Sc2O2S in P63/mmc / DFT-r2SCAN / calculated least direct gap: 3.13 eV
KFeSe₂ in C2/c / r²SCAN+rVV10 / calculated least direct gap: 1.21 eV